According to r2SCAN+rVV10, a surface Ga atom (bonded to 5 O; 4.4 Å below the adsorbate-free surface's top heavy atom) beside intact adsorbed MgCp2 on amorphous InGaZnO4 with 6.9 OH per nm² (coverage 0.86 per nm²) (remark: one small patch, and a learned potential made the glass; the surface is metastable, as it has a lower form; partly dissociated, with a bond stretched by over 18%; a bond of the surface opens) has a length of the shortest gallium–oxygen bond of 1.86 Å and a largest bonded Ga–O distance of 2.03 Å.